DFT results

LDA gives MgZn2In2O6 (R3m) (-2% biaxial strain in the (11-20) plane) a calculated band gap E_g of 1.03 eV. HISS gives Sr2CuO4 (I4/mmm) a density of states N(E) averaged over approximately E_F ± 0.2 eV of 0.070 states/eV per atom. revTPSS gives BaSr2AlO (P4/mmm) a formation energy per atom of -1.12 eV per atom. HSE predicts that SrAlPdGe2 (I-4m2) has a calculated band gap E_g of 0.00 eV. optB88-vdW gives Au4TeSe (P4mm) a mean atomic volume of 25.9 A^3/atom. GGA-PBEsol gives Rb2PdF3Cl (Amm2) a mean atomic volume of 22.2 A^3/atom. GGA-PBEsol gives MoNbCSn (P-3m1) a density of states N(E) averaged over approximately E_F ± 0.2 eV of 0.555 states/eV per atom, a G_H of 79.12 GPa, an E_Hill of 208.2 GPa, an elastic stiffness constant C11 of 282.1 GPa, an elastic stiffness constant C12 of 133.1 GPa and an elastic stiffness constant C13 of 141.5 GPa. HSE predicts that Rh2Sn3Pb (Fmm2) has a mean atomic volume of 20.0 A^3/atom.